Crystal  Symmetry  Case  Functional  Remark  Result
Fe₁₂CoNi₃  Pm-3m  -  DFT-PBEsol  -  net spin moment 2.2 μB/atom
rock-salt titanium(IV) carbide  -  -  DFT-r2SCAN  -  average DOS within approximately ±0.4 eV of the Fermi level 0.126 states/eV per atom
La₂Cu₅PdNi₄  Cmmm  -  MACE-MPA-0 (machine-learned potential)  -  E_f -0.3 eV per atom
Sc₄Au₂AgGa  R-3m  -  PET-OMat-S (machine-learned potential)  -  mean atomic volume 20 Å³/atom
Ti₂TaNbC₃  R3m  neutral native Nb interstitial, 28-atom simulation cell, with respect to the elemental phases  r²SCAN+SOC  doubtful: it includes the strain energy of another functional's geometry  E_f 5.1 eV
ZrTiTe₃(010) surface  P2₁/m  film thickness 3.8 Å  DFT-r2SCAN  -  average nearest-neighbor distance 2.699 Å; vertical distance between the film's topmost and bottommost nuclei 3.292 Å; shortest interatomic distance 2.627 Å
Ni2Ag2In5Bi  P3m1  (11-20) surface, 9.0 Å film  DFT-r2SCAN  -  average DOS within approximately ±0.2 eV of the Fermi level 0.436 states/eV per atom
TaNbNi₂Al₄(010) surface  Cm  film thickness 7.5 Å  DFT-r2SCAN  -  surface energy 1.9 J/m2